Simulation summary

When Eu-151 Mossbauer data on PbEu3N (Pm-3m, #221) is calculated with r²SCAN+rVV10, the isomer shift against EuF3 (Eu) is -6.0 mm/s, the quadrupole coupling (Eu) is -35.73 mm/s, the field gradient Vzz (Eu) is -28.4 ×10²¹ V/m² and the field gradient's asymmetry (Eu) is 0.00. When IrSrBa6 (C2/c, #15) is calculated with r2SCAN meta-GGA, the states at Fermi level with spin-orbit coupling is 0.79 per eV per atom. We ran r²SCAN+rVV10 on Pb3O2Br2 (Pnma) and found that its electron density of states mass is 0.97 m_e, its effective density of conduction states at 300 K is 2.4e+19 per cm³, its distance to the next conduction band is 0.00 eV, its hole mass is 3.4 m_e, its hole density of states mass is 8.4 m_e and its effective density of valence states at 300 K is 6.1e+20 per cm³. We ran r2SCAN meta-GGA on CoTi6As2 (P-62m, #189) and found that its quadrupole coupling size (As) is 7.14 MHz and its highest NQR line (As) is 3.58 MHz. We ran r²SCAN+U on CuCaP2O7 (P-1, #2) and found that its nearest neighbours (P–O) is 1.50 Å, its nearest neighbours (Cu–O) is 1.94 Å and its nearest neighbours (Ca–O) is 2.31 Å. When C4HClN2S2 (P21/c, #14) is calculated with r²SCAN+rVV10, the hole mass (along b) is 3.2 m_e, the hole mass (along c) is 3.3 m_e and the hole mass (normal to the bc plane) is 5.9 m_e. We ran r²SCAN+rVV10 on ScBa3Te5 (P63/mcm, #193) and found that its daylight through a 10 nm film is 62 %, its width of hyperbolic range is 0.79 eV and its mean interband ε2 from 800 to 2500 nm is 1.2. When Sn2PtPd9 (P4/mmm, #123) is calculated with r2SCAN meta-GGA, the unscreened plasma energy of free electrons is 3.30 eV, the least unscreened plasma energy over polarisations is 2.90 eV, the plasmonic quality −ε1/ε2 at 633 nm is 0.41, the sunlight absorbed by an opaque piece is 34 %, the daylight through a 10 nm film is 22 % and the width of hyperbolic range is 0.00 eV. We ran r2SCAN meta-GGA on Cr4GaZnSe8 (F-43m, #216) and found that its nearest neighbours (Zn–Se) is 2.46 Å, its nearest neighbours (Ga–Se) is 2.47 Å and its nearest neighbours (Cr–Se) is 2.54 Å. When NiCoCaB2 (I-4m2, #119) is calculated with r2SCAN meta-GGA, the quadrupole coupling size (Co) is 4.61 MHz, the highest NQR line (Co) is 0.988 MHz, the field gradient Vzz (Ni) is 0.07 ×10²¹ V/m², the field gradient's asymmetry (Ni) is 0.00, the quadrupole coupling size (Ni) is 0.272 MHz and the highest NQR line (Ni) is 0.136 MHz. We ran r²SCAN+rVV10 on Pd3CoSe8 (C2/m, #12) and found that its volume is 19 Å³ per atom. We ran r²SCAN+U on Er5Mo2O12 (C2) and found that its electrons per atom (filled shells, Er 5d) is 1.2, its band centre from the valence band top (filled shells, Er 5d) is -3.86 eV, its electrons per atom (filled shells, Mo 4d) is 3.7, its band centre from the valence band top (filled shells, Mo 4d) is -4.66 eV, its electrons per atom (filled shells, O 2p) is 4.9 and its band centre from the valence band top (filled shells, O 2p) is -3.58 eV.